When indium-site tin (Sn_In) in indium nitride (InN) is calculated with DD-RSH-CAM (remark: a further charge may be stable; this method missed its lab check), the highest stable charge q is 1 e and the lower limit of the stable charge states is 0.00 e.
When Rh5Ga2As in Pbam (r2SCAN structure, axes c < a < b) is calculated with DFT-HSE06, the v_F (Fermi-surface average) is 3.23 ×10⁵ m/s.
When a Zn atom (bonded to 4 O; 3.97 Å from the defect) at an O vacancy holding one H (charge +1; as H on metal; the missing O was bonded to 1 In and 2 Zn; nearest metals Zn at 1.5 Å, Zn at 1.6 Å, In at 2.5 Å, Ga at 2.9 Å and Zn at 3.4 Å) in low-density non-crystalline InGaZnO4 (mass density 5.53 g/cm³) is calculated with HSE06 on r2SCAN geometries (remark: such values missed their lab check; a learned potential made the glass), the ⁶⁷Zn quadrupolar coupling constant C_Q is 19.9 MHz.
When a pair made of the hydrogen interstitial and the hydrogen interstitial (H_i–H_i) in CuAu-I ordered In0.5Ga0.5As (ordered alloy, lowest-energy configuration for each charge state) is calculated with DFT-r2SCAN (remark: not checked against measurements), the relaxation volume ΔV_rel of the 0 charge state is 6.3 Å³, the slope of the defect formation energy versus biaxial strain in the (001) plane (tensile positive) for charge state 0 is -23 meV/% and the slope of the formation energy with tensile strain under uniaxial stress along [100] of the tetragonal cell, charge 0 is -11 meV/%.
We ran DFT-r2SCAN on an O atom (neighbours Ga at 2.00 Å (which has 5 O), In at 2.06 Å (4 O), In at 2.27 Å (5 O), In at 2.31 Å (3 O); 2.82 Å from the defect) at an O vacancy holding one H (charge -1; as H on metal; the missing O was bonded to 4 In; nearest metals In at 1.9 Å, In at 2.4 Å, In at 2.7 Å, In at 2.9 Å and In at 3.5 Å) in amorphous In-Ga-Zn oxide (In:Ga:Zn = 2:1:1) (remark: not checked against measurements; a learned potential made the glass; it may ionize in a larger cell; metals trap two of the electrons, and in HSE06 such forms are almost never as stable as charge +1; without the cell's charged background, about 0.2 eV higher per unit of positive charge; with the core hole its sign may differ) and found that its initial-state O 1s core-level shift (CLS) from the mean O binding energy in the defect-free film is 0.57 eV and its O 1s binding energy shift in the initial-state approximation, relative to the same atom without the defect is 0.49 eV.
When a single Al adatom on the Mo(100) surface is calculated with r2SCAN+rVV10 (remark: this method missed its lab check on barriers; the slab's magnetism may be an artefact), the adatom migration barrier for hopping in the most favourable direction is 1.399 eV and the adatom–surface atom exchange barrier, E_ex is 1.591 eV.
When cleavage through a sheet of Sb on Si sites in the (111) plane of Si in Fd-3m (1.95 Sb per nm² or 1 per 4 primitive cells of the plane, neutral cell, cut between atomic planes 2.36 Å apart) is calculated with r2SCAN+rVV10 on r2SCAN geometries (remark: not checked against measurements), the change in work of separation per Sb solute atom vs. the undoped crystal, without surface relaxation is -1.60 eV, the σ_max of the rigid traction–separation curve (estimated at the r²SCAN peak position) is 19.6 GPa and the relative change in peak traction compared with the pure crystal, estimated at the r2SCAN peak opening is -13.8 %.
We ran HISS + transition-state theory with r2SCAN prefactors on the H2 interstitial in amorphous In-Zn oxide with a cation ratio of In:Zn = 5:1 (average over sites adjacent to voids) (remark: a learned potential made the glass; not checked against measurements) and found that its log10 of the rate per second for H2 converting to one H on a metal site and a hydroxyl, lowest-barrier path, charge 0, at 100 °C is 2.4, its log10 of the rate per second for H2 converting to one H on a metal site and a hydroxyl, lowest-barrier path, charge 0, at 250 °C is 5.3 and its log10 of the rate per second for H2 converting to one H on a metal site and a hydroxyl, lowest-barrier path, charge 0, at 400 °C is 6.9.